DFT results

DFT (r2SCAN) predicts that Co2AlGe (P4/mmm, #123) has a volume of 11.6 Å³ per atom.
r2SCAN+U predicts that FePaOsO6 (C2/c, #15) has a volume of 12.4 Å³ per atom.
DFT (r2SCAN) gives Cr2Co3Ir3 (P-6m2, #187) a permittivity at 633 nm (ε1) of -0.76 and a permittivity at 633 nm (ε2) of 47.
DFT (r2SCAN) gives BaMg6Tl2 (P4/mmm) a states at the Fermi level per eV per atom of its element (Ba 5d) of 0.52, a states at the Fermi level per eV per atom of its element (Tl 6s) of 0.052 and a states at the Fermi level per eV per atom of its element (Tl 6p) of 0.67.
DFT (r2SCAN) predicts that Ba2Ir3ZnSn4 (P-4m2, #115) has a field gradient Vzz (Ba) of 4.80 ×10²¹ V/m², a field gradient's asymmetry (Ba) of 0.60, a quadrupole coupling size (Ba) of 27.4 MHz and a highest NQR line (Ba) of 14.5 MHz.
DFT (r2SCAN) gives ZrRhGa (P-62m) a field gradient Vzz (Zr) of 2.30 ×10²¹ V/m², a field gradient's asymmetry (Zr) of 0.70, a quadrupole coupling size (Zr) of 9.77 MHz, a highest NQR line (Zr) of 2.71 MHz, a field gradient Vzz (Ga) of 3.71 ×10²¹ V/m² and a field gradient's asymmetry (Ga) of 0.21.
DFT (r2SCAN) gives YZrPd6 (P4/mmm, #123) (remark: metallic, and in good metals electrons carry most of the heat) a bulk over shear modulus of 2.12, a longitudinal sound speed of 5.02 km/s, a transverse sound speed of 2.70 km/s, a mean sound speed of 3.01 km/s, a Debye temperature of 352 K and a minimum lattice thermal conductivity of 0.89 W/(m K).
r2SCAN+rVV10 gives C11H9F3RuS (P-1, #2) an electrons per atom (filled shells, S 3p) of 3.9, a band centre from the valence band top (filled shells, S 3p) of -3.21 eV, an electrons per atom (filled shells, F 2p) of 4.9 and a band centre from the valence band top (filled shells, F 2p) of -6.80 eV.
r2SCAN with spin–orbit coupling gives Cs3CaGe2Cl9 (P-3m1, #164) a valence spin splitting of 0.00 meV, a valence spin splitting coefficient α of 0.00 eV Å, a conduction split off energy of 0.19 eV, a conduction spin splitting of 0.00 meV and a conduction spin splitting coefficient α of 0.00 eV Å.
DFT (r2SCAN) predicts that Sr3Ca7Au4 (C2/m) has a formation energy of -0.49 eV per atom.
DFT (r2SCAN) gives LaZn2In2 (I4/mmm, #139) an electrons per atom (filled shells, La 5d) of 2.4, a band centre from the Fermi level (filled shells, La 5d) of -1.96 eV, an electrons per atom (filled shells, La 4f) of 0.1, a band centre from the Fermi level (filled shells, La 4f) of -1.42 eV, an electrons per atom (filled shells, Zn 3d) of 9.9 and a band centre from the Fermi level (filled shells, Zn 3d) of -7.54 eV.
r2SCAN+rVV10 gives the 119Sn Mössbauer spectrum of Cs2SnI4Br2 (C2/m) an isomer shift against CaSnO3 or SnO2 (Sn) of 1.31 mm/s, a quadrupole splitting (Sn) of -0.09 mm/s, a field gradient Vzz (Sn) of 1.12 ×10²¹ V/m² and a field gradient's asymmetry (Sn) of 0.07.
DFT (r2SCAN) gives Ca4MgCu (F-43m) an electrons per atom (filled shells, Cu 3d) of 9.9 and a band centre from the Fermi level (filled shells, Cu 3d) of -2.92 eV.
r2SCAN with spin–orbit coupling gives C4H4N6O4 (P21/c, #14) a valence spin splitting of 0.00 meV, a valence spin splitting coefficient α of 0.00 eV Å, a conduction spin splitting of 0.00 meV and a conduction spin splitting coefficient α of 0.00 eV Å.
r2SCAN+U gives Li6CrBr8 (I4/mmm, #139) an energy above hull of 12 meV/atom and a density of 3.68 g/cm³.
r2SCAN+rVV10 gives Rb2BaMgBr6 (P21/c, #14) a volume of 35.3 Å³ per atom.
DFT (r2SCAN) gives Ti4MnCo3 (P4/mmm, #123) a plasma frequency of 3.49 eV, a rms Fermi velocity of 3.61 ×10⁵ m/s, a resistivity times mean free path of 15.7 ×10⁻¹⁶ Ω m², a lowest plasma frequency of 3.18 eV, a highest plasma frequency of 3.63 eV and a resistivity times mean free path along best axis of 14.8 ×10⁻¹⁶ Ω m².
DFT (r2SCAN) gives La2IrPd3In2 (P3m1, #156) a nearest neighbours (Ir–In) of 2.73 Å, a nearest neighbours (Pd–In) of 2.76 Å, a nearest neighbours (La–Ir) of 2.97 Å and a nearest neighbours (La–Pd) of 3.07 Å.
r2SCAN+U predicts that TlLa2FeO6 (P21/c, #14) has an energy above hull of 50 meV/atom, a density of 7.66 g/cm³ and a formation energy with spin-orbit coupling of -2.544 eV/atom.
r2SCAN+rVV10 gives Mn2CrVTe6 (R3) a site moments (Cr) of 3.27 μB and a site moments (V) of 2.25 μB.
hybrid DFT (HSE06) predicts that Li5MnN4 (Pmmn, #59) has a computed band gap of 1.97 eV.
DFT (r2SCAN) predicts that Sc5Hf2Zr5 (P-1) has an electrons per atom (filled shells, Sc 3d) of 1.8, a band centre from the Fermi level (filled shells, Sc 3d) of -1.11 eV, an electrons per atom (filled shells, Hf 5d) of 3.1, a band centre from the Fermi level (filled shells, Hf 5d) of -1.21 eV, an electrons per atom (filled shells, Zr 4d) of 3.2 and a band centre from the Fermi level (filled shells, Zr 4d) of -1.23 eV.
r2SCAN+rVV10 predicts that CaIn2Bi3 (C2/c) has a reflectance (450 nm) of 70 %, a reflectance (550 nm) of 73 %, a reflectance (633 nm) of 75 % and a reflectance (650 nm) of 75 %.
r2SCAN+U gives V(CO3)2 (P21/c, #14) an electrons per atom (filled shells, V 3d) of 2.9, a band centre from the valence band top (filled shells, V 3d) of -3.40 eV, an electrons per atom (filled shells, C 2p) of 1.4, a band centre from the valence band top (filled shells, C 2p) of -6.72 eV, an electrons per atom (filled shells, O 2p) of 4.7 and a band centre from the valence band top (filled shells, O 2p) of -3.98 eV.